Computed values

Compound & Space group & Case & Method & Remark & Result \\
\hline
AlGa₂P₃ & P3m1, no. 156 & (112̄0)-plane biaxial strain: -1% & MACE-MPA-0 (machine-learned potential) & - & ΔE vs. the undeformed cell 2.116 meV per atom; average in-plane stress (tensile positive) -1.625 GPa \\
VYO₃ & Imma, no. 74 & +2% axial strain in the [010] direction & CHGNet 0.3.0 (machine-learned potential) & - & ΔE vs. the undeformed cell 1.105 meV per atom; uniaxial stress (tension positive) 1.631 GPa \\
PbInLi₂ & Fm3̄m, no. 225 & (001)-plane biaxial strain: +1% & GGA-PBEsol & - & ΔE vs. the undeformed cell 0.500 meV per atom; average in-plane stress (tensile positive) 0.449 GPa \\
CdI2-type tin diselenide & - & -0.75% axial strain in the [11̄00] direction & DFT-LDA & - & ΔE vs. the undeformed cell 0.426 meV per atom; uniaxial stress (tension positive) -0.700 GPa \\
transjordanite (dinickel phosphide) & - & uniaxially strained by -3.6% along [0001], zero transverse strain & MACE-MPA-0 (machine-learned potential) & - & ΔE vs. the undeformed cell 10.30 meV per atom; uniaxial stress (tension positive) -8.543 GPa \\
L11 CuNi & - & (0001)-plane biaxial strain: -2% & PET-OMat-S (machine-learned potential) & - & ΔE vs. the undeformed cell 11.47 meV per atom; average in-plane stress (tensile positive) -8.608 GPa \\
In₆PAs₄Sb & P3m1, no. 156 & -1.2% axial strain in the [0001] direction & GGA-PBE & - & ΔE vs. the undeformed cell 1.195 meV per atom; uniaxial stress (tension positive) -0.968 GPa \\
AlBN₂ & P3m1, no. 156 & (0001)-plane biaxial strain: +3% & GGA-PBEsol & - & ΔE vs. the undeformed cell 23.40 meV per atom; average in-plane stress (tensile positive) 14.58 GPa \\
Al₂Ga₃As₄Sb & R3m, no. 160 & +1.6% (0001) biaxial strain, out-of-plane dimension fixed & GFN1-xTB (tight binding) & - & ΔE vs. the undeformed cell 5.177 meV per atom; average in-plane stress (tensile positive) 2.080 GPa \\
Si2CGe & R3m & -0.75% uniaxial strain along [11-20] & PET-OMat-S (machine-learned potential) & - & ΔE vs. the undeformed cell 0.351 meV per atom; uniaxial stress (tension positive) -0.912 GPa \\
Cd₃SSeTe & Imm2, no. 44 & (001)-plane biaxial strain: -1% & Stillinger-Weber (force field) & - & ΔE vs. the undeformed cell 1.419 meV per atom; average in-plane stress (tensile positive) -0.812 GPa \\
Ni₃Pd₃PtFe & P4̄m2, no. 115 & +2.25% shear, axes [001] and [100] & SevenNet-0 (machine-learned potential) & - & ΔE vs. the undeformed cell 1.452 meV per atom; shear stress σs 1.538 GPa \\
GaIn₃Se₄ & I422, no. 97 & (110)-plane biaxial strain: -1.2% & GGA-PBEsol & - & ΔE vs. the undeformed cell 1.756 meV per atom; average in-plane stress (tensile positive) -0.899 GPa \\
Al₂GaScN₄ & Pm, no. 6 & (010)-plane biaxial strain: +4.5% & PET-MAD-S 1.6 (machine-learned potential) & - & ΔE vs. the undeformed cell 51.32 meV per atom; average in-plane stress (tensile positive) 15.34 GPa \\
SnPbAg₂Te₄ & I4̄, no. 82 & +1.6% (001) biaxial strain, out-of-plane dimension fixed & GGA-PBEsol & - & ΔE vs. the undeformed cell 4.272 meV per atom; average in-plane stress (tensile positive) 1.171 GPa \\
MoW₃Nb₄ & Pm, no. 6 & (001)-plane biaxial strain: -3% & PET-MAD-S 1.6 (machine-learned potential) & - & ΔE vs. the undeformed cell 25.08 meV per atom; average in-plane stress (tensile positive) -8.216 GPa \\
PdPt₃GeSi₃ & Pm, no. 6 & (100)-plane biaxial strain: -1.5% & SevenNet-0 (machine-learned potential) & - & ΔE vs. the undeformed cell 3.049 meV per atom; average in-plane stress (tensile positive) -2.050 GPa \\
PtNa₂ & P6₃/mmc, no. 194 & (101̄0)-plane biaxial strain: +0.5% & DFT-LDA & - & ΔE vs. the undeformed cell 0.183 meV per atom; average in-plane stress (tensile positive) 0.318 GPa \\
rutile titanium dioxide & - & (100)-plane biaxial strain: +3% & rigid-ion Morse (force field) & - & ΔE vs. the undeformed cell 22.77 meV per atom; average in-plane stress (tensile positive) 11.19 GPa \\
PtTiSi & F4̄3m, no. 216 & -2.4% (001) biaxial strain, out-of-plane dimension fixed & SevenNet-0 (machine-learned potential) & - & ΔE vs. the undeformed cell 23.21 meV per atom; average in-plane stress (tensile positive) -9.659 GPa \\
Fe₂Si₃ & P4̄c2, no. 116 & +0.75% axial strain in the [100] direction & PET-OMAD-S (machine-learned potential) & doubtful & ΔE vs. the undeformed cell -0.604 meV per atom; uniaxial stress (tension positive) 1.313 GPa \\
kesterite Cu2ZnSnSe4 & I-4 & +2% uniaxial strain along [110], other dimensions held & GGA-PBEsol & - & ΔE vs. the undeformed cell 2.818 meV per atom; uniaxial stress (tension positive) 2.061 GPa \\
AlVSe4 & I-4 & -2.4% biaxial strain in the (001) plane & GGA-PBEsol & - & ΔE vs. the undeformed cell 3.026 meV per atom; average in-plane stress (tensile positive) -0.768 GPa \\
Ge₅SiN₈ & I4̄, no. 82 & +2% (001) biaxial strain, out-of-plane dimension fixed & GGA-PBEsol & - & ΔE vs. the undeformed cell 11.88 meV per atom; average in-plane stress (tensile positive) 8.418 GPa \\
NbTaLi₂O₆ & I4mm, no. 107 & (001)-plane biaxial strain: -0.75% & GGA-PBEsol & - & ΔE vs. the undeformed cell 1.218 meV per atom; average in-plane stress (tensile positive) -2.070 GPa \\
GeZrO₄ & P2₁/m, no. 11 & +2% axial strain in the [010] direction & GGA-PBE & - & ΔE vs. the undeformed cell 2.237 meV per atom; uniaxial stress (tension positive) 3.294 GPa \\
Cu₂CaO₂ & I4₁/amd, no. 141 & -1.6% axial strain in the [110] direction & GGA-PBE & - & ΔE vs. the undeformed cell 1.057 meV per atom \\
rock-salt aluminum nitride & - & +3.6% shear, axes [001] and [110] & MEAM (force field) & - & ΔE vs. the undeformed cell 9.419 meV per atom; shear stress σs 9.836 GPa \\
In₃PAsSb & Cm, no. 8 & (100)-plane biaxial strain: +2.4% & GGA-PBEsol & - & ΔE vs. the undeformed cell 9.682 meV per atom; average in-plane stress (tensile positive) 2.351 GPa \\
GaB₂N₃ & Imm2, no. 44 & +1.6% (001) biaxial strain, out-of-plane dimension fixed & GGA-PBEsol & - & ΔE vs. the undeformed cell 7.746 meV per atom; average in-plane stress (tensile positive) 10.54 GPa \\
In₄Te₂SeS & P3m1, no. 156 & +1% axial strain in the [112̄0] direction & PET-OMat-S+D3(BJ) (machine-learned potential) & - & ΔE vs. the undeformed cell 0.449 meV per atom; uniaxial stress (tension positive) 0.457 GPa \\
CuAg₃I₄ & P4̄3m, no. 215 & (110)-plane biaxial strain: +2.4% & MACE-MPA-0 (machine-learned potential) & - & ΔE vs. the undeformed cell 4.759 meV per atom; average in-plane stress (tensile positive) 0.927 GPa \\